Compound  Space group  Case  Method  Median free path (heat carriers) [nm]  Median speed (heat carriers) [km/s]  Median lifetime (heat carriers) [ps]
O4 P1 Zr1  Cm  600 K  r2SCAN  12  3.3  3.1
Se2 Si1  I-42d  600 K  r2SCAN+rVV10  16  1.8  8.3
CuMg14AlO16  P4/mmm  at 600 K  r2SCAN  12  5.2  3.4
gallium aluminum nitride GaAl3N4  Pmn21  600 K  r2SCAN  200  5.2  33
Pt-In compound Pt3In2  P63/mmc  300 K  r2SCAN  23  1.8  11
manganese indium chromium selenide Mn2InCr3Se8  R-3m  300 K  r2SCAN  120  2.2  44
barium magnesium sulfide BaMg2S3  Immm  300 K  r2SCAN  7.6  2.7  3.8
AgIn5Se4S4  P-42m  at 300 K  r2SCAN+rVV10  21  1.4  15
Ba1 Mn1 O8 P2  P-3  600 K  r2SCAN+U  4.2  2.9  1.6
Co21Sn2B6  Fm-3m  at 300 K  r2SCAN  28  2.9  9.4
B12 Ga3 I1 K3 S12 Sm1  P6322  300 K  r2SCAN  3.4  1.6  2.2
barium samarium oxide BaSm2O4  Pnma  300 K  r2SCAN  24  2.4  9.9
I4 O12 Sn1  P-1  300 K  r2SCAN+rVV10  8.2  2.1  3.9
yttrium copper scandium telluride YCu2ScTe4  P2/m  300 K  r2SCAN+rVV10  33  1.8  15
Gd2 Ge1 O5  P21/c  600 K  r2SCAN  6.3  2.5  2.0
O11 Si4 V2  P-1  300 K  r2SCAN+U  35  3.6  7.3
N2 Sr6 Te3  R-3c  300 K  r2SCAN+rVV10  22  2.2  9.3
La1 N1 O1 Sr1  R3m  300 K  r2SCAN  16  2.7  5.7
AlPSe4  I222  at 300 K  r2SCAN+rVV10  17  3.2  5.2
double perovskite Sr2MgMoO6  P21/c  300 K  r2SCAN  3.4  2.6  2.0
cobalt scandium telluride CoScTe  F-43m  300 K  r2SCAN  41  2.9  13
PtSeS  P3m1  at 300 K  r2SCAN+rVV10  150  2.8  35
O13 P4 Pb3  P-1  300 K  r2SCAN  8.7  1.7  4.7
Sr5SeS4  C2/m  at 600 K  r2SCAN+rVV10  23  2.5  8.8
platinum telluride PtTe  R-3m  600 K  r2SCAN+rVV10  36  1.6  22
magnesium cadmium selenide Mg3CdSe4  P-43m  300 K  r2SCAN+rVV10  92  2.1  42
strontium terbium ruthenium oxide Sr2TbRuO6  P21/c  300 K  r2SCAN  24  2.8  8.1
zinc rhodium oxide ZnRh2O4  Fd-3m  300 K  r2SCAN  180  3.2  45
copper platinum rhodium sulfide CuPtRhS4  Imma  600 K  r2SCAN  62  2.7  21
lanthanum molybdenum oxide La5Mo2O12  P1  300 K  r2SCAN+U  45  2.8  13
Gd4 Ge1 O8  Pnma  300 K  r2SCAN  16  2.2  7.4
bismuth cobalt ruthenium oxide Bi2CoRuO8  Cmmm  600 K  r2SCAN+U  19  2.9  5.6